formula	space group	system	functional	remark	surface energy γ [J/m²]
orthorhombic AlSc2N3 (001) surface	Immm	film thickness 18.3 Å	LAK	doubtful: it includes the strain energy of another functional's geometry	2.82
trigonal ordered Sc0.5Al0.5N (11-20) surface	P3m1	film thickness 6.7 Å	LDA	doubtful: it includes the strain energy of another functional's geometry	1.74